Crystal  Case  Theory  Remark  Co 2p3/2 binding energy (referenced to the Fermi level, calibrated to one measured line) [eV]
clean (0001) surface of cobalt  surface Co atom (bonded to H and 9 Co; level with the adsorbate-free surface's top heavy atom; one of 2 alike) beside the adsorbed product of the step NH3 → NH2* + H* (NH3 dissociates at a bond to H), 1.19 nm⁻² coverage  r2SCAN ΔSCF on r2SCAN+rVV10 geometries  its calibration, in a metal, may not carry over; the product may have lower forms; about the mean of a spin-split line  778.37